Formula & System & Functional & Remark & log10 of the barrier-crossing rate in s⁻¹ per vacant site from the gas phase at 100 °C and 1 Torr & log10 of the barrier-crossing rate in s⁻¹ per vacant site from the gas phase at 200 °C and 1 Torr & log10 of the barrier-crossing rate in s⁻¹ per vacant site from the gas phase at 300 °C and 1 Torr & log10 of the barrier-crossing rate in s⁻¹ per vacant site from the gas phase at 400 °C and 1 Torr & Base-10 logarithm of the forward reaction rate constant (s⁻¹) from the adsorbed complex at 100 °C & Base-10 logarithm of the forward reaction rate constant (s⁻¹) from the adsorbed complex at 200 °C \\
\hline
amorphous SiO2 with 4.1 OH per nm² & reaction O-H* + Si2Cl6 → O-SiCl3* + SiHCl3 (first ligand exchange; SiCl3 = trichlorosilyl), 1.45 nm² cell & transition-state theory on rev-vdW-DF2//r²SCAN+rVV10 & r2SCAN+rVV10 missed its lab check on barriers; a lower path may exist; one patch of a glass that a learned potential made & -12.0 & -9.6 & -7.9 & -6.8 & -8.3 & -4.1 \\